Calculated properties

With DFT-HSE06, we obtain for Sb on Si's site next to a vacancy of Si in diamond cubic Si (Fd-3m) (charge -2, spin 1/2, about D3d symmetry, nucleus: Si with 4 Si at 2.36 to 2.39 Å, 2.39 Å from the atom with the most spin, mean of 6 alike) (remark: probably depends on the cell's size; sensitive to the k-mesh; rough, as it's sensitive to the k-mesh; the isotropic part lacks core polarization) a ²⁹Si principal hyperfine coupling constant (smallest in magnitude) of -10.3 MHz, a ²⁹Si principal hyperfine coupling constant (intermediate in magnitude) of -10.7 MHz and a ²⁹Si HF tensor principal value A_ii (largest in magnitude) of -18.5 MHz. With DFT-HSE06, we obtain for P_{Si}–B_{Si} in β-silicon nitride (charge -1, spin 1/2, about C1 symmetry, nucleus: Si with 4 N at 1.75 to 1.79 Å, 2.52 Å from the atom with the most spin) (remark: this charge is never the stable one; the isotropic part lacks core polarization) a ²⁹Si principal hyperfine coupling constant (smallest in magnitude) of 7.74 MHz, a ²⁹Si principal hyperfine coupling constant (intermediate in magnitude) of 8.01 MHz and a ²⁹Si HF tensor principal value A_ii (largest in magnitude) of -23.8 MHz. With DFT-HSE06, we obtain for the point defect B_{C} in 4H-silicon carbide (4H polytype, charge +1, spin 1, on the quasi-cubic site of C, about Cs symmetry, nucleus: Si with 4 C at 1.88 to 1.90 Å, 4.77 Å from the atom with the most spin, mean of 2 alike) (remark: the ground state is unsure; the isotropic part lacks core polarization) a ²⁹Si principal hyperfine coupling constant (smallest in magnitude) of 2.33 MHz, a ²⁹Si principal hyperfine coupling constant (intermediate in magnitude) of 7.53 MHz and a ²⁹Si HF tensor principal value A_ii (largest in magnitude) of 7.76 MHz. Calculations on the point defect Ir_{Si} in α-quartz silica (charge +2, spin 1/2, about C2 symmetry, nucleus: Si with 4 O at 1.58 to 1.74 Å, 3.23 Å from the atom with the most spin, mean of 2 alike) with DFT-HSE06 (remark: the isotropic part lacks core polarization) yield a ²⁹Si principal hyperfine coupling constant (smallest in magnitude) of 0.80 MHz, a ²⁹Si principal hyperfine coupling constant (intermediate in magnitude) of 2.03 MHz and a ²⁹Si HF tensor principal value A_ii (largest in magnitude) of 2.16 MHz.